[r²SCAN] NiAgCu4 (space group P-3m1): volume = 12.3 Å³/atom
[r²SCAN] GaNi₄La₂Si₃ (space group P-4m2), neutral Vac_Ni defect (site 3 of 3), 30 atoms/cell: mean outward shift of the defect site's first shell of neighbours = 0.102 Å, largest shift of a host atom = 0.284 Å
[HSE06] MnCuIn₂S₄ (space group I-42m): density of states within about 0.4 eV of the Fermi level = 0.279 states/eV per atom, spin polarisation near the Fermi level = -52.90 %, largest spin moment on one atom = 4.225 μB
[r²SCAN] GaIrSc (space group Pnma), (001) face, t_film = 3.7 Å: mean distance to the nearest neighbour = 2.549 Å, distance between the film's outermost nuclei = 3.737 Å, shortest distance between two atoms = 2.453 Å
[r²SCAN] AlPt₆Zr (space group P4/mmm), neutral Zr_Pt defect (next to 4 Al and 8 Pt), 32 atoms/cell: mean outward shift of the defect site's first shell of neighbours = 0.051 Å, largest shift of a host atom = 0.184 Å
[r²SCAN+SOC] AlMoV₂ (space group P4₂/mmc): formation energy = -0.20 eV/atom
[r²SCAN] AlLuY₂O₆ (space group R-3), neutral Vac_Y defect, relative to the pure elements, supercell of 30 atoms: formation energy = 12.78 eV
[PBEsol] Cd₄Pd₂Ni (space group I4/mmm) (remark: doubtful: the cell and its end members may not have kept one structure): energy of mixing from Pd3Cd4 and Ni3Cd4 in the Immm structure = 7.866 meV/atom